Computed values

r2SCAN predicts that hexagonal Mg₃Sr₃As₄P₂ in P6̄2m has a calculated band gap of 0.00 eV.